Simulation summary

Compound; Space group; Case; Theory; Remark; EA [eV]
silica (SiO2); -; (0001) thin film, ~7 Å thick, outermost O replaced by S; PBEsol; -; 4.3
AlCl4Cr3O4; Amm2, no. 38; 2D sheet, 1L; LDA; doubtful; 5.1